DFT results

monoclinic CuO₄U (P2₁/c), (010) slab, 9.9 Å thick film by OFR2 (remark: doubtful: it includes the strain energy of another functional's geometry) => surface energy per unit area 1.0 J/m²
chalcopyrite zinc tin nitride (I4̄2d) by B1WC => calculated widest gap in the density of states around EF 1.082 eV, calculated energy of the lowest unoccupied state relative to the highest occupied state 1.082 eV
tetragonal C₄GaTi₈ (I4/m), Zr_Ti (site 2 of 2), Zr doping level: 4.17% by r2SCAN => length of lattice vector a 10.59 Å, lattice parameter c 3.120 Å, average distance from the dopant site to its 3 nearest neighbors 2.263 Å, relative change in volume per atom 1.051 %
HfSSe, neutral S vacancy in a sheet, 36-atom cell by r2SCAN => vertical height h between the lowest and highest atoms 3.240 Å, average outward breathing displacement of the defect's nearest neighbours 0.398 Å, largest atomic shift in the host crystal 0.399 Å
Ni2P2O7 (C2/m), (110) surface, 5.0 Å film by HSE06 (remark: not the ground state) => surface energy per unit area 0.6 J/m²
rhombohedral Co₃Fe (R3̄m), (112̄0) slab, 7.4 Å thick film by HSE06 => magnetic moment 2.2 μB per atom
tetragonal CuSr₂ (I4/mmm) by r2SCAN+D3(BJ) => volume per atom 34 Å^3/atom
tetragonal Mn₄P₂Sc (P4₂/mnm), (100) slab, 13.5 Å thick film by LDA (remark: doubtful: it includes the strain energy of another functional's geometry) => surface energy per unit area 2.9 J/m²
monoclinic AgPd₃Zn (C2/m), Ag_Zn (q = 0), 30 atoms per supercell, pure elements as reference by r2SCAN => E_f 1.5 eV
trigonal At₂CIn₂ (P3̄m1) by rev-vdW-DF2 => D(E) averaged from about 0.4 eV below to about 0.4 eV above EF 0.383 states/eV per atom
K3GaH6 (Fm-3m) by PET-OMAD-S (machine-learned potential) => formation energy -0.1 eV atom⁻¹
Hf₃InZn₂, (101)-oriented film, ~12 Å thick ({301} of the parent tetragonal lattice), outermost Zn replaced by Al by HSE06 => WF 4.0 eV
orthorhombic Cu₂GeS₃ (copper germanium sulphide) (Cmc2₁), (100) slab, 11.0 Å thick film by PBEsol => surface energy per unit area 0.3 J/m²
L12 InPt₃ by r2SCAN+SOC (remark: doubtful: it includes the strain energy of another functional's geometry) => formation energy -0.4 eV atom⁻¹
tetragonal Cl₅Cs₂MoO (I4mm) by MACE-MPA-0 (machine-learned potential) => single-crystal elastic constant C44 3.45 GPa, Poisson's ratio from the Hill-averaged bulk and shear moduli 0.330, polycrystalline longitudinal sound velocity 1.925 km/s, polycrystalline transverse sound velocity 0.969 km/s, Debye temperature (elastic) 102.6 K
monoclinic AlBBiGa₄N₄Sb (Cm) by r2SCAN+SOC => formation energy 0.0 eV atom⁻¹